PBEsol+D3(BJ) run on AgTlSe2(11-20) (R3m), 8.7 Å film finished: CBM depth below vacuum = 5.10 eV
PBEsol run on Sc2TiSiO7(010) (Cm), 4.3 Å film finished: CBM depth below vacuum = 2.13 eV
r²SCAN+D3(BJ) run on NaNbCl6 (sodium hexachloroniobate) (P21/c), two-dimensional crystal, 2 layers finished: CBM depth below vacuum = 5.37 eV
LDA+U run on Ti2N2FBr (Pmm2), sheet, 1 layer (remark: doubtful) finished: CBM depth below vacuum = 5.23 eV